| Formula | Space group | Method | Width of the energy window where the principal components of Re ε differ in sign [eV] | Metric chroma (C*) | Lightness in CIE L*a*b* colour space | a* (CIE 1976 L*a*b*) | CIE 1976 colour parameter b* | Minimum ħω_p over polarizations [eV] |
|---|---|---|---|---|---|---|---|---|
| Zr3TlC | Pm-3m, cubic | DFT-r2SCAN | 0.00 | 8 | 78 | -3 | -7 | 3.11 |
| BaAu2Sn2 | P4/nmm, tetragonal | DFT-r2SCAN | 0.00 | 3 | 77 | 3 | 2 | 3.62 |
| Y4NiCu3Si4 | Pm | DFT-r2SCAN | 0.00 | 3 | 75 | 2 | 3 | 1.76 |
| SrPtBi | P-6m2, hexagonal | r2SCAN+rVV10 | 0.00 | 10 | 67 | -1 | -10 | 4.14 |
| ScZrSi3 | Pmmn | DFT-r2SCAN | 0.00 | 1 | 75 | 0.00 | 1 | 2.47 |
| CaZnAl | Imma, orthorhombic | DFT-r2SCAN | 0.00 | 7 | 85 | -3 | 7 | 5.08 |
| ScRuSi | P-62m | DFT-r2SCAN | 0.17 | 6 | 76 | 6 | 1 | 1.00 |
| PtSeI | P42/mmc, tetragonal | r2SCAN+rVV10 | 1.96 | 8 | 78 | -1 | 8 | 0.87 |
| MgMo2Pt | F-43m | DFT-r2SCAN | 0.00 | 5 | 80 | -5 | 2 | 2.39 |
| Sc3ZnC | Pm-3m, cubic | DFT-r2SCAN | 0.00 | 9 | 76 | -8 | -5 | 2.38 |
| BaCo2P2 | I4/mmm, tetragonal | DFT-r2SCAN | 0.00 | 4 | 68 | 2 | 4 | 2.58 |
| Pt2Zn2SnSb | P-4m2, tetragonal | r2SCAN+rVV10 | 0.00 | 24 | 76 | 14 | 19 | 6.24 |
| MgPdGa | Pnma, orthorhombic | DFT-r2SCAN | 0.00 | 16 | 85 | -3 | 16 | 4.28 |
| Y3Be2Si4 | P-62m, hexagonal | DFT-r2SCAN | 0.00 | 11 | 80 | -7 | 9 | 3.34 |
| YPdIn2 | Cmcm, orthorhombic | DFT-r2SCAN | 0.00 | 2 | 77 | 2 | 1 | 3.26 |
| YNiAlSi | Cmcm, orthorhombic | DFT-r2SCAN | 0.00 | 3 | 73 | -2 | 3 | 3.82 |